Simulation summary

Pd4Au5, (100) surface slab, ~8 Å thick ({110} of the parent cubic lattice), outermost Au replaced by Ag; LDA; work function: 5.08 eV
(100)-oriented Pd5Au surface [C2/m, No. 12], film 11.3 angstroms in thickness; AM05; work function: 5.22 eV
(100)-oriented V5Si surface [Cmmm, No. 65], film 6.1 angstroms in thickness; PBEsol; work function: 4.94 eV
(010)-oriented MoIr5 surface [C2/m, No. 12], film 5.8 angstroms in thickness; HSE06; work function: 5.14 eV
(001)-oriented TiNb2 surface [Cmcm, No. 63], film 4.7 angstroms in thickness; r2SCAN; work function: 4.53 eV
AgIn2Sn2 [I4mm], (100) surface, 13.0 Å film; HSE06; work function: 4.01 eV
(110)-oriented RuCuAl3 surface [I4mm, No. 107], film 6.6 angstroms in thickness; r2SCAN; work function: 4.60 eV
LaPd2Au [Pmma], (001) surface, 20.5 Å film; SOGGA; work function: 3.80 eV
(101)-oriented ordered Hf2Sn0.5Ge0.5 surface [P4/mcc, No. 124], film 8.4 angstroms in thickness; PBEsol; work function: 3.69 eV
(100)-oriented SrPdAl3 surface [I4mm, No. 107], film 13.0 angstroms in thickness; r2SCAN+rVV10; work function: 3.88 eV
Ba2PdCuP2 [P-6m2], (11-20) surface, 4.2 Å film; GAM; work function: 2.71 eV
(001)-oriented Ti2Sn surface [I4/mmm, No. 139], film 9.0 angstroms in thickness; vdW-DF2; work function: 2.83 eV
Hf2Pt3Pd, (110) surface slab, thickness ≈ 7 Å, Ni substituted for the outermost Pd; HSE06; work function: 4.36 eV
Co2Pt, (001) surface slab, thickness ≈ 11 Å, Ni substituted for the outermost Co; r2SCAN; work function: 5.02 eV
Ta5S8 [C2/m, No. 12], two-dimensional crystal, number of layers: 2; LDA; work function: 6.03 eV
ZrPdAg [I4mm], (110) surface, 7.4 Å film; PBEsol; work function: 4.29 eV
LaPtAuSi2 [P4/nmm], (100) surface, 6.5 Å film; AM05; work function: 3.79 eV
(110)-oriented B2 LaAg surface, film 13.3 angstroms in thickness; HSE06; work function: 2.88 eV
(110)-oriented Pd8ZnIn2 surface [C2/m, No. 12], film 3.9 angstroms in thickness; HSE06; work function: 4.58 eV
(001)-oriented ZrNiSi surface [I4/mmm, No. 139], film 6.5 angstroms in thickness; vdW-DF-C09; work function: 2.51 eV
(100)-oriented ordered Hf0.5Zr0.5NbSn surface [I4mm, No. 107], film 8.0 angstroms in thickness; PBEsol; work function: 4.30 eV
(100)-oriented PdAu3In2 surface [C2/m, No. 12], film 5.9 angstroms in thickness; r2SCAN (remark: doubtful: the k-mesh, or the interpolation on it, may be too coarse); work function: 4.45 eV
(110)-oriented Ru4NiAl5 surface [P4/mmm, No. 123], film 8.4 angstroms in thickness; PBEsol; work function: 4.86 eV
BaIrRhP2 [I-4m2], (100) surface, 3.9 Å film; r2SCAN (remark: doubtful: the cells may differ in a second way, such as a distortion that only some of them made, so their differences needn't come from the stated change); work function: 4.38 eV